Calculated properties

We ran r2SCAN on a C dangling bond (backed by three C, a C on a Si site of the top layer) with added CH3 near the interface of SiO2 on the polar faces of 4H-SiC (model 4) (1.1 Å into the 4H-SiC from interface 1, the Si face, (0001), of 4H-SiC against SiO2) (remark: one site in one model; the site was built around H, so may be tight; a lower structure may be missing; its depth differs with its charge; not checked against measurements) and found that its passivation reaction energy (negative if exothermic) exchanging atoms with graphite and H2 molecules (Fermi level at mid-gap of 4H-SiC) is -1.60 eV and its defect passivation reaction energy from CH4 evolving 1/2 H2, exothermic negative, EF at midgap of 4H-SiC is -0.36 eV.